Ti2Mn3Fe (P63/mmc) | r2SCAN | number of 3d electrons per titanium atom in filled states 2.9 | normalized first moment of the occupied Ti 3d projected density of states about EF -1.67 eV | number of 3d electrons per manganese atom in filled states 5.9 | normalized first moment of the occupied Mn 3d projected density of states about EF -2.24 eV | number of 3d electrons per iron atom in filled states 6.9 | normalized first moment of the occupied Fe 3d projected density of states about EF -2.10 eV
Tl₄UO₂(CO₃)₃ (C2/c) | r2SCAN | bulk modulus 27 GPa
intermetallic NbRhPdAu (I4̄m2) | r2SCAN | reflectance at 450 nm 58 % | reflectance at 550 nm 54 % | reflectance at 633 nm 59 % | reflectance at 650 nm 60 %
PuAgCd (P-6m2) | r2SCAN | N(EF) with SOC 0.99 per eV per atom
Tb₅As₂O₁₀Cl (C2/m) | HSE06 (remark: 4f levels left out) | calculated minimum direct energy gap 4.53 eV
lithium magnesium aluminum hydride LiMgAlH₆ (P4₂nm) | HSE06 | calculated minimum direct energy gap 4.96 eV | calculated SOC-corrected band gap 4.75 eV
cobalt platinum silicide CoPtSi₄ (R3̄m) | r2SCAN | mean Co Bader volume 13.2 Å^3 | mean Pt Bader volume 23.0 Å^3 | mean Si Bader volume 12.1 Å^3
LaNiPtGa2 (P4/nmm) | r2SCAN | number of 5d electrons per lanthanum atom in filled states 2.1 | normalized first moment of the occupied La 5d projected density of states about EF -2.80 eV | number of 4f electrons per lanthanum atom in filled states 0.2 | normalized first moment of the occupied La 4f projected density of states about EF -1.92 eV | number of 3d electrons per nickel atom in filled states 8.9 | normalized first moment of the occupied Ni 3d projected density of states about EF -1.84 eV